With DFT (LDA), we obtain for an atomically thin sheet of Ga6 Se5 Te1 (remark: doubtful) an ionisation energy of 5.78 eV.

Calculations on a substitutional arsenic impurity at the selenium site (As(Se)) (site 7 of 7) in S1 Se7 Ti4 (Pm, No. 6) (1 out of 28) with DFT (LDA) (remark: doubtful: it includes the strain energy of another functional's geometry) yield a substitution energy E_sub of 1.17 eV.

Calculations on the (10-10) face of hexagonal Na3Sb (P63/mmc, No. 194) (4.6-Å-thick slab) with PET-OMat-S (machine-learned potential) yield a specific surface energy of 0.41 J m-2.

Calculations on Co2 Ni1 Si6 (P-3m1, No. 164) with DFT-PBE yield an electronic DOS in a window of about ±0.2 eV centered on the Fermi energy of 0.230 states/eV per atom.